According to LAK on r2SCAN geometries, an O atom (bonded to 1 In, 1 Ga and 2 Zn; 3.04 Å from the defect) at an O vacancy holding one H (charge -1; as H on metal; the missing O was bonded to 1 Ga and 2 Zn; nearest metals Zn at 1.6 Å, Ga at 1.6 Å, Zn at 2.6 Å, Zn at 2.7 Å and Zn at 3.4 Å) in amorphous In-Ga-Zn oxide (In:Ga:Zn = 2:1:1) (remark: such values missed their lab check; a learned potential made the glass; it may ionize in a larger cell; metals trap two of the electrons, and in HSE06 such forms are almost never as stable as charge +1) has a ¹⁷O quadrupole coupling C_Q (eQV_zz/h) of 2.00 MHz.

According to r2SCAN on HSE06 geometries, C on O's site next to Ta on Hf's site in HfZrO4 (space group Pc) (polar orthorhombic phase, Hf and Zr in alternate (001) planes, charge 0, spin 1/2, on the O site with 2 Hf and 1 Zr at a mean 2.11 Å, about C1 symmetry, nucleus: Zr with 6 O at 2.04 to 2.30 Å and 1 C at 2.26 Å, 2.26 Å from the atom with the most spin) (remark: hardly checked against measurements for such a metal; this charge is never the stable one; the isotropic part is numerically unsure by about 3 MHz; the isotropic part lacks core polarization; in a test radical the isotropic part was over 25% off the all-electron value) has an isotropic hyperfine parameter a for zirconium-91 of 5.78 MHz.

According to r2SCAN+rVV10, polar orthorhombic (Pca21) ZrO2 with Ga on 9.38% of the cation sites and V on 9.38% of the cation sites (stress-free, one quasi-random Zr26Ga3V3O64 cell) (remark: the polar phase is strongly distorted) has a crystal density of 5.813 g/cm3 and an effective infrared-active mode frequency of 252 1/cm.

At the RPBE level, a supported cluster of 6 rhenium atoms on bare β-Mo2N(001) (most stable cluster geometry obtained, surface reaction not included) (remark: the same calculation in r2SCAN+rVV10 missed its lab check; a larger cell may hold a lower, longer shape; rests on an intact structure that is metastable against reacting with the surface; a cluster reacted with the surface in this method) shows an energy gain per atom on clustering of isolated adatoms (positive if clustering is favorable) of 1.22 eV, an adatom detachment energy (one atom, final state an isolated adatom) of 1.31 eV, an energy per metal atom referenced to the bulk phase of the metal of 1.54 eV, a per-atom atomisation energy of the adsorbed cluster into gas-phase atoms, leaving the clean slab of 5.51 eV and an E_frag (3 + 3 atoms, fragments adsorbed) of 3.52 eV.